Hf2Zr2RuRh3 (Cm) was studied in AM05 (remark: doubtful: it includes the strain energy of another functional's geometry), where its ΔE relative to the Amm2 ordered structure (40% unlike pairs) equals 14.91 meV/atom.